First-principles data

Compound & Case & Theory & Remark & Ionisation energy (mean of both faces) [eV] & EA (average of both surfaces) [eV] & Theoretical band gap (counting any surface states) [eV] \\
\hline
substrate-free ZrO$_{2}$ film 5 cation layers thick, cut parallel to the (111) plane of the monoclinic P21/c crystal & with 4 H2O taken up on each face per 49 Å² cell & r2SCAN+rVV10 & not checked against measurements; sensitive to the arrangement of H; the k-mesh can miss a band edge & 6.42 & 2.11 & 4.30 \\